Simulation summary

Ru(0001) with no preadsorbed species, gain peak (mostly the antisymmetric stretch of H bonded to B and Ru) in the infrared difference spectrum (after less before, reacting groups only, field normal to the surface, 20 cm-1 line width) of the step BH3 → BH2* + H*, cell area 1.0 nm² by r²SCAN+rVV10 (remark: not checked against measurements; the product may have lower forms) => gain in integrated IR intensity per cell, taken as that of one line of matching height 1.7 km/mol
NbN (P-6m2), Pd migration by the vacancy mechanism, on Nb's site, paired with a vacancy of Nb by PBEsol on r²SCAN geometries (remark: not checked against measurements) => solute–vacancy binding enthalpy at 0 K (positive when the pair is bound) 0.14 eV
gaseous CHBr, name: bromomethylene by G0W0@ωB97X-D3(BJ)//ωB97X-D3(BJ) (remark: not checked against measurements; a ground state's spin is unsure) => ionization energy of occupied level 5, counted from the highest, degenerate levels grouped 20.7 eV, ionization energy of occupied level 6, counted from the highest, degenerate levels grouped 26.3 eV
surface reaction Al(CH3CH(CH2)CH3)(acac)(ads) → Al(CH3CH(CH2)CH3)(ads) + acac(ads) on RuAl(110) with Al/Ru termination, acac: acetylacetonate by RPBE//rev-vdW-DF2 (remark: DFT didn't follow the whole path) => activation energy (Ea) relative to the adsorbed reactant state 0.73 eV
corundum (aluminum oxide), phosphorus substituting for oxygen (PO), electrically neutral, paramagnetic with 1 unpaired e⁻ by r²SCAN + T-matrix (remark: not checked against measurements; leaves out scattering by the defect's spin or reorientation) => minimum resonant phonon-scattering frequency, sharp or broad, from the phase shifts δ(ω) 4.8 THz
CH2CO(a) → CH2C(a) + O(a) on the Rh(100) facet by harmonic transition-state theory on r²SCAN+rVV10//rev-vdW-DF2 (remark: the same calculation in rev-vdW-DF2 missed its lab check on barriers) => log10 of the forward rate coefficient in s⁻¹ at 200 °C 0.2, log10 of the forward rate coefficient in s⁻¹ at 300 °C 2.5, log10 of the forward rate coefficient in s⁻¹ at 400 °C 4.1, lg(k_rev/s⁻¹) at 300 °C, site-normalised, unit coverages 1.1, reactive sticking coefficient at 300 °C (log10) 0.0
third transition state in the aqueous cleavage of the Si-Ge bond of Si(OH)-Ge at a corner of a ten-atom cage cut from silicon and capped with H, as on a (111) face, with Si elsewhere (a cluster model of SiGe) by HF, 3 further explicit waters, etchant at 1 mol/L, associative path; at this point: H transfer by ωB97M-V/SMD//B3LYP-D4 => IAO charge on the central Si atom 1.12 e, IAO charge q(Ge) of the leaving atom -0.16 e
β-silicon nitride, hafnium-boron pair (HfSi–BSi), charge 0, spin 1/2, about Cs symmetry, nucleus: Si with 4 N at 1.73 to 1.76 Å, 3.2 Å from the atom with the most spin, mean of 2 alike by r²SCAN on HSE06 geometries => N↑ − N↓ in the atom's Voronoi cell 0.001 electrons
hexagonal lanthana, strontium-hafnium pair (SrLa–HfLa), most stable configuration of each charge state by r2SCAN meta-GGA (remark: not checked against measurements) => ε(0/-1) − Ev 4.01 eV, pressure derivative of the (0/-1) level position above the valence-band maximum 16 meV/GPa, rate of change with pressure of EC − ET for the (0/-1) level -14 meV/GPa
a shorted capacitor of polar (Pca21) HfO2 (001) between Ti-ended TiN(111) electrodes, 8 cation planes thick, rock-salt TiN strained to fit the film, abrupt single-domain model, polarization counted from cubic fluorite, with 1/2 O added for each outermost cation at its top interface, polarized away from the top interface by r²SCAN+rVV10 (remark: the same calculation in HSE06 missed its lab check) => electron injection barrier at the electrode from which the polarization points away 0.98 eV, EC − EF at the interface that the polarisation points towards 1.33 eV, hole Schottky barrier height with polarization pointing away from the interface 4.01 eV, hole Schottky barrier height with polarization pointing toward the interface 3.66 eV
a shorted capacitor of polar (Pca21) ZrO2 (001) between W(110) electrodes, 8 cation planes thick, bcc W strained to fit the film, abrupt single-domain model, polarization counted from cubic fluorite, with 1/2 N added for each outermost cation at its top interface, polarized toward the top interface by r²SCAN+rVV10 (remark: not checked against measurements) => shift in the top-electrode electron injection barrier, referenced to the stoichiometric interface -0.46 eV
cubic IrAl (Pm-3m, no. 221), palladium diffusion via vacancies, substituting for Ir, as a complex with a vacant Ir site by optB86b-vdW on r²SCAN geometries (remark: not checked against measurements) => solute–vacancy binding enthalpy at 0 K (positive when the pair is bound) -0.05 eV